Calculated properties

compound	space group	system	functional	remark	specific surface energy [J m-2]
PtPdGe2	Pmc21	(010) surface, 12.5 Å film	PBE	-	1.50
Au-Ag compound Au4Ag	R-3m, #166	(10-11) facet, 7.6 Å thick layer	EAM (force field)	-	1.07
zincblende AlN(110) surface	-	9.3 Å thick layer	PBE+D3(BJ)	doubtful: it includes the strain energy of another functional's geometry	2.63
pyrite-type GeO2(001) surface	-	9.5 Å thick layer	PBEsol+D3	doubtful: it includes the strain energy of another functional's geometry	1.53